Calculated properties

Q: What does DFT-r2SCAN give for CaY₂BeO₅ [Pna2₁]?
A: The average volume per atom is 11.2 Å³ per atom.

Task: estimate the DFT-r2SCAN result for interstitial He in NbP2 [C2/m].
Answer: He-induced change in net cell magnetic moment (one atom added) 0.00 μB

Task: estimate the RPBE result for the (0 0 1) surface of LiCuIn₄ [I4/mcm] (remark: relaxed again to a volume 9% larger than its try's).
Answer: E_ads(O) from RPBE 0.43 eV, energy of adsorption of CO (GGA-RPBE) -0.36 eV and E_ads(O) − E_ads(CO) (RPBE) 0.79 eV

Task: estimate the DFT-HSE06 result for TlCuZrSe₃ [Cmcm].
Answer: calculated Eg 1.05 eV

Task: estimate the r²SCAN+U+rVV10 result for CaMo₂O₄ [Fd3̄m].
Answer: heat of formation -2.36 eV atom⁻¹

Q: What does r²SCAN+rVV10 give for the (010) surface of MgHgSe2 [Pmn21]?
A: The surface energy is 0.32 J m⁻².

Q: What does r²SCAN+rVV10 give for the Vac_N⁰ defect in hexagonal antiperovskite Ba₃SbN [P6₃/mmc] (N-rich conditions)?
A: The defect formation energy is 2.84 eV.

Task: estimate the DFT-r2SCAN result for Zr₆ZnN [R3̄].
Answer: heat of formation -0.49 eV atom⁻¹

Task: estimate the DFT-r2SCAN result for ordered ScMg₁.₅Hg₁.₅ [R3m].
Answer: shear modulus of elasticity 33 GPa and Young's modulus E 84 GPa

Q: What does DFT-r2SCAN give for the (2 0 3̄) surface of Mn₃Ga₂Al₂ [C2/m]?
A: The surface energy is 1.37 J m⁻².

Q: What does DFT-r2SCAN give for the (0 1 2) surface of Fe₂Al₁₃ [P1̄]?
A: The surface energy is 1.13 J m⁻².

Q: What does DFT-r2SCAN give for Er5Sc2Pd2Sn2 [Imm2] (no spin)?
A: The volumetric mass density is 8.22 g/cm3 and the DOS at EF is 0.839 per eV per atom.